First-principles data

MgZnO2 (Pmc21) by r2SCAN → density 4.279 g/cm³, mean distance to the nearest neighbour 1.965 Å, lattice constant a 3.265 Å, lattice constant b 5.614 Å, lattice constant c 5.153 Å, mean distance from the O site to its 4 nearest neighbours 1.973 Å
tetragonal TiNbSn2As2 (#99) by r2SCAN → density 7.338 g/cm³, mean distance to the nearest neighbour 2.685 Å, lattice constant a 3.833 Å, lattice constant c 8.132 Å, mean distance from the Sn site to its 8 nearest neighbours 2.849 Å